r2SCAN meta-GGA predicts that Ti2GeN (space group P63/mmc) has a mean interband ε2 from 800 to 2500 nm of 33.